Simulation summary

compound & space group & case & theory & remark & result \\
\hline
BaSO$_{4}$ & Pnma & neutral sulfur vacancy, 48-atom cell & PBEsol & - & total spin magnetic moment of the cell 6 μ_B; maximum local spin moment 1.460 μ_B \\
AgBC$_{4}$N$_{4}$ & P-43m & cobalt atom occupying a silver lattice site, 1 in 4 & r2SCAN+rVV10 & - & total spin magnetic moment of the cell 2 μ_B; maximum local spin moment 1.975 μ_B \\
layered hexagonal MgMoN$_{2}$ & - & vanadium atom occupying a magnesium lattice site, 1 in 8 & r2SCAN & - & total spin magnetic moment of the cell 3 μ_B; maximum local spin moment 2.189 μ_B \\
Mg8PSe7 & Cm & far pair & PBEsol+SOC & - & total spin magnetic moment of the cell 1.996 μ_B; maximum local spin moment 0.297 μ_B; maximum absolute m$_{orb}$ over all atomic sites 0.002 μ_B \\
4H-SnS$_{2}$ & - & cadmium atom occupying a tin lattice site, 1 in 18 & rev-vdW-DF2 & doubtful: the moment doesn't fit the electron count, so bands are partly filled on this k-mesh & total spin magnetic moment of the cell 0.507 μ_B; maximum local spin moment 0.046 μ_B \\
CdZnSSe & R3m & neutral zinc vacancy (site 2 of 4), 48-atom cell & PBEsol & doubtful: the moment doesn't fit the electron count, so bands are partly filled on this k-mesh & total spin magnetic moment of the cell 0.750 μ_B; maximum local spin moment 0.188 μ_B \\
L12 CrPt$_{3}$ & - & tin atom occupying a chromium lattice site, 1 in 8 & PBEsol & doubtful & total spin magnetic moment of the cell 18.92 μ_B \\
NaRaIrH$_{6}$ & F-43m & neutral radium vacancy, 36-atom cell & PBEsol & - & total spin magnetic moment of the cell 2 μ_B; maximum local spin moment 0.357 μ_B \\
hexagonal GeSb4Te7 & P-3m1 & Pt substituting for Sb (site 1 of 2), 1 in 16 & PBEsol & doubtful & total spin magnetic moment of the cell 0.000 μ_B; maximum local spin moment 0.000 μ_B \\
Ba$_{2}$La$_{2}$CoTe$_{2}$O$_{12}$ & R-3 & neutral tellurium vacancy, 38-atom cell & r2SCAN+rVV10 & doubtful: the run may have ended in a false, metastable or unconverged electronic or spin state & total spin magnetic moment of the cell 8 μ_B; maximum local spin moment 2.860 μ_B \\
LuSb2O4Cl & P4/mmm & neutral Cl vacancy, 32-atom cell & r2SCAN & doubtful & total spin magnetic moment of the cell 0.060 μ_B; maximum local spin moment 0.001 μ_B \\
CdCN$_{2}$ & R-3m & manganese atom occupying a cadmium lattice site, 1 in 13 & LDA & - & total spin magnetic moment of the cell 5.001 μ_B; maximum local spin moment 4.334 μ_B \\
TiGeO$_{4}$ & Pmmm & nitrogen atom occupying an oxygen lattice site (next to 3 Ge), 12.5% N & r2SCAN+SOC & - & total spin magnetic moment of the cell 1 μ_B; maximum local spin moment 0.627 μ_B; maximum absolute m$_{orb}$ over all atomic sites 0.000 μ_B \\
FeVO$_{4}$ & Imma & neutral vanadium vacancy, 24-atom cell & PBEsol & doubtful & total spin magnetic moment of the cell 0.004 μ_B; maximum local spin moment 2.601 μ_B \\
Li$_{2}$ScRhO$_{4}$ & P2/m & cobalt atom occupying a lithium lattice site (site 2 of 2), 1 in 8 & mTASK & - & total spin magnetic moment of the cell 2 μ_B; maximum local spin moment 2.355 μ_B \\
kesterite Cu$_{2}$ZnSnS$_{4}$ & - & bismuth atom occupying a tin lattice site, 1 in 5 & LDA & doubtful: the moment doesn't fit the electron count, so bands are partly filled on this k-mesh & total spin magnetic moment of the cell 0.582 μ_B; maximum local spin moment 0.041 μ_B \\
Mo2CrPtN & P4/mmm & neutral Cr vacancy, 30-atom cell & HSE06 & doubtful & total spin magnetic moment of the cell 3.696 μ_B; maximum local spin moment 3.104 μ_B \\
LiCN$_{4}$H$_{2}$O & - & boron atom occupying a carbon lattice site in a sheet, 1 in 4 & r2SCAN & - & total spin magnetic moment of the cell 1 μ_B; maximum local spin moment 0.104 μ_B \\
anti-Ruddlesden-Popper Na$_{4}$OI$_{2}$ & - & tellurium atom occupying an iodine lattice site, 1 in 10 & r2SCAN & - & total spin magnetic moment of the cell 1 μ_B; maximum local spin moment 0.255 μ_B \\
Na$_{2}$PbMnCl$_{6}$ & R3 & neutral sodium vacancy (site 1 of 2), 30-atom cell & r2SCAN & - & total spin magnetic moment of the cell 14 μ_B; maximum local spin moment 4.566 μ_B \\
H$_{4}$MnPO$_{5}$F & P-1 & neutral oxygen vacancy (site 2 of 5), 24-atom cell & LDA+U & - & total spin magnetic moment of the cell 10 μ_B; maximum local spin moment 4.669 μ_B \\
LaFe$_{3}$B$_{4}$O$_{12}$ & R32 & neutral iron vacancy, 40-atom cell & r2SCAN & not the ground state & total spin magnetic moment of the cell 22 μ_B; maximum local spin moment 4.001 μ_B \\
Cs$_{2}$ZrI$_{3}$Cl$_{3}$ & Fmm2 & tellurium atom occupying a chlorine lattice site (site 2 of 2), 8.33% Te & PBEsol & - & total spin magnetic moment of the cell 1.001 μ_B; maximum local spin moment 0.367 μ_B \\
Mg$_{3}$Cd$_{2}$ZnTe$_{6}$ & P-4m2 & bismuth atom occupying a tellurium lattice site (site 2 of 3), 1 in 24 & r2SCAN & doubtful & total spin magnetic moment of the cell 1 μ_B; maximum local spin moment 0.325 μ_B \\
Ba2MgUO6 & Fm-3m & neutral Ba vacancy, 40-atom cell & r2SCAN & - & total spin magnetic moment of the cell 2 μ_B; maximum local spin moment 0.075 μ_B \\
HgGeF$_{6}$ & R-3 & oxygen atom occupying a fluorine lattice site, 1 in 24 & r2SCAN & - & total spin magnetic moment of the cell 1 μ_B; maximum local spin moment 0.847 μ_B \\
Cs$_{3}$MnF$_{7}$ & P4/mbm & potassium atom occupying a cesium lattice site (10-fold site), 1 in 12 & PBEsol & - & total spin magnetic moment of the cell 12 μ_B; maximum local spin moment 2.488 μ_B \\
rhombohedral Sb$_{2}$Te$_{3}$ & R-3m & niobium atom occupying an antimony lattice site, 1 in 14 & rVV10 & - & total spin magnetic moment of the cell 1.938 μ_B; maximum local spin moment 1.294 μ_B \\
inverse Heusler Mn$_{2}$CoAl & F-43m & sodium atom occupying an aluminum lattice site, 1 in 8 & PBEsol & doubtful: the moment doesn't fit the electron count, so bands are partly filled on this k-mesh & total spin magnetic moment of the cell 14.22 μ_B; maximum local spin moment 2.584 μ_B \\
BiSF & Pnma & neutral fluorine interstitial, 24-atom cell & r2SCAN+D3(BJ) & - & total spin magnetic moment of the cell 1 μ_B; maximum local spin moment 0.446 μ_B \\
Sn3Pt2S10 & P-3m1 & neutral Sn interstitial, 45-atom cell & r2SCAN+D3(BJ) & doubtful & total spin magnetic moment of the cell 0.229 μ_B; maximum local spin moment 0.019 μ_B \\
hexagonal perovskite Ba$_{5}$Ta$_{4}$O$_{15}$ & - & hydrogen atom occupying an oxygen lattice site (site 3 of 3), 1 in 15 & optB88-vdW & doubtful & total spin magnetic moment of the cell 0.260 μ_B; maximum local spin moment 0.107 μ_B \\